Simulation summary

According to optB88-vdW//rev-vdW-DF2, SiCl₃F adsorbed on Si-terminated ZrSi₂(021) (c < a < b) (remark: the same calculation in rev-vdW-DF2 missed its lab check) has an adsorbate binding energy (negative = attractive) of -0.46 eV and a formation energy ΔE_f with respect to gaseous HF, SiH₄, HCl and H₂ of -4.22 eV.
At the transition-state theory on r2SCAN+rVV10 level, the reaction S-S + NH3 → S-NH2 + H-S of one molecule with one S-S bond in GeS₂ in non-crystalline form (at one typical 2.06 Å bond, attacked S bonded to 1 S and 1 Ge, leaving S bonded to 1 S and 1 Ge at 94° to the bond) (remark: not checked against measurements; a learned potential made the glass; other bonds change too; the highest of 2 saddles; includes a lasting rearrangement of the glass; no tunnelling or back reaction) shows a lg r at 400 °C (reaction frequency r per bond in s⁻¹, gas uptake equilibrated at 1 bar) of -9.1 and a lg r at 900 °C (reaction frequency r per bond in s⁻¹, gas uptake equilibrated at 1 bar) of -2.8.
According to RPBE on rescaled rev-vdW-DF2 geometries, outward diffusion of O at the TiN(100) surface (the most weakly bound atom of an adsorbed layer of 5.6 O atoms/nm² (4 per cell), with the others left on the surface, from its most stable site 2.15 to 4.3 Å deep to that up to 2.15 Å deep) (remark: not checked against measurements; metastable, as a structure with a displaced host atom lies over 1 eV lower; the saddle leads to a state with a displaced host atom; not the effective barrier, as the route passes a lower minimum that would trap the atom) has a saddle-point energy relative to the initial site, ZPE not included of 1.13 eV.
According to DD-r2SCAN, a substitutional nitrogen impurity at the carbon site complexed with a carbon-site vacancy (NC–VC) in 4H-silicon carbide in P6₃mc, #186 (one C(h) and one C(k) site, total magnetic moment 0 μB in charge state +3 and 1 μB in charge state +2, metastable configuration for charge +2) (remark: the pair isn't bound at some charges; from an extrapolated curve; such barriers missed their lab check, and real ones can be far lower) has a height of the crossing point above the initial-state minimum in the configuration coordinate diagram, electron capture at q = +3 of 1.65 eV.
According to r2SCAN on r2SCAN+rVV10 geometries, 2H-phase WS₂ (P63/mmc) with 1% Se-for-S substitution (dopant concentration 3.7×10²⁰ cm⁻³) (layered bulk crystal, periodic neutral dopants, pristine r2SCAN+rVV10 cell, no SOC) (remark: not checked against measurements) has a number of free charge carriers in the host bands per impurity atom of 0.00.
According to optB88-vdW//rev-vdW-DF2, the reaction Co(iPr-amd)2* → Co(CH3CH(CH3)NC(CH3)NC(CH3)CH3)(iPr-amd)* + H* on Co/Si-terminated CoSi(100) precovered with 14.1 Si per nm² (1.56 nm² cell, iPr-amd: N,N'-diisopropylacetamidinate) (remark: the same calculation in rev-vdW-DF2 missed its lab check on clean surfaces' barriers; the surface itself rearranges; DFT didn't follow the whole path; it binds differently on the clean surface) has a ΔΔE_TS (covered − clean, each vs. gas phase) of 2.33 eV.
At the r2SCAN level, a substitutional manganese impurity at the zirconium site (MnZr) in monoclinic zirconia in P2₁/c, #14 (total magnetic moment 3 μB for q = 0 and 4 μB for q = -1) (remark: from an extrapolated curve; such barriers missed their lab check, and real ones can be far lower) shows a height of the crossing point above the initial-state minimum in the configuration coordinate diagram, electron capture at q = 0 of 0.34 eV.
According to r2SCAN, a substrate-free layer, 1.08 nm thick, parallel to the (0001) plane of osmium in P6₃/mmc, #194 (5-atomic-layer slab, ordered Cl adsorption on the top side at a coverage of 7.7 × 10¹⁴ atoms/cm²) has a geometry-optimised interlayer separation (layers 1 and 2 from the top) of 2.053 Å, a geometry-optimised interlayer separation (layers 2 and 3 from the top) of 2.193 Å and a geometry-optimised interlayer separation (layers 3 and 4 from the top) of 2.184 Å.
At the HSE06 on r2SCAN geometries level, an O atom (bonded to 3 In and 1 Zn; 3.31 Å from the defect) at an O vacancy holding one H (charge -1; as H on metal; the missing O was bonded to 3 In; nearest metals In at 1.9 Å, In at 2.0 Å, In at 2.7 Å, Zn at 3.0 Å and Zn at 3.1 Å) in amorphous In-Zn mixed oxide with a molar In-to-Zn ratio of 2:1 (remark: such values missed their lab check; a learned potential made the glass; it may ionize in a larger cell; metals trap two of the electrons, and in HSE06 such forms are almost never as stable as charge +1) shows a C_Q (e²qQ/h) of ¹⁷O of 3.29 MHz.
According to rev-vdW-DF2, the band of the rock of CH2 bonded to C and Ru (mixed with the rock of CH3 bonded to C; the lower in wavenumber of 2 such; one mode per cell) at the reacting site after the step Ru(dmbd)(CO)3 → Ru(dmbd)(CO)2* + CO* (dmbd = 2,3-dimethylbutadiene) on clean Mo(110) surface (in-plane cell area of 1.1 nm²) (remark: not checked against measurements; the product may have lower forms) has an IR intensity per cell with the field normal to the surface of 0.7 km/mol.
At the PBEsol on r2SCAN geometries level, an extra Pb atom in organosilicate glass (SiCOH) with CH2 as a quarter of its bridges (Fermi level at mid-gap) (remark: not checked against measurements; the glass is a bond-switching model; no lower charge was tried) shows an equilibrium charge state of 0.00 e.
According to HISS, a substitutional germanium impurity complexed with a substitutional platinum impurity (GeSi–PtSi) in diamond cubic silicon (total magnetic moment 0 μB for q = +2 and 1 μB for q = +1) (remark: the pair isn't bound at some charges; this method missed its lab check) has a (2+/+) level relative to the valence band maximum of 0.14 eV and a (2+/+) level's depth below the conduction band minimum of 1.28 eV.
According to G0W0@ωB97X-D3(BJ)//ωB97X-D3(BJ), gaseous ZnEt(vinyl) (name: ethyl(vinyl)zinc) has an E_B of occupied level 1 (numbered from the HOMO, degenerate levels grouped) of 9.3 eV.
According to r2SCAN, an O atom (bonded to 2 In and 2 Zn; 3.54 Å from the defect) at an O vacancy (charge +2; the missing O was bonded to 4 In; nearest metals In at 2.3 Å, In at 2.4 Å, In at 2.4 Å, Zn at 2.8 Å and In at 3.3 Å) in non-crystalline In–Ga–Zn oxide with [In]:[Ga]:[Zn] = 1:1:2 (remark: such values missed their lab check; a learned potential made the glass; includes a lasting rearrangement of the glass) has a C_Q (e²qQ/h) of ¹⁷O of 1.81 MHz and a η (EFG) of 0.26.
At the r2SCAN on HSE06 geometries level, a substitutional mercury impurity at the gallium site (HgGa) in wurtzite gallium nitride in P6₃mc, #186 (charge +1, spin 1, about Cs symmetry, nucleus: Ga with 4 N at 1.93 to 1.95 Å, 1.95 Å from the atom with the most spin, mean of 3 alike) shows an e²qQ/h for ⁶⁹Ga of 12.0 MHz and a Voronoi spin population of the atom of -0.004 electrons.
According to r2SCAN+rVV10, one Cd atom on free-standing monolayer 1H-WS2 with O in place of one S of the upper face (at the transition state for passing through) has a height relative to the layer mid-plane (negative below) of -0.05 Å, an atoms-in-molecules (AIM) charge on Cd of 0.53 e, a Hirshfeld spin moment of Cd of 0.00 μ_B, a net magnetic moment (spin) of 0.0 μ_B, a r_min(Cd–O) of 2.10 Å and a r_min(Cd–S) of 2.44 Å.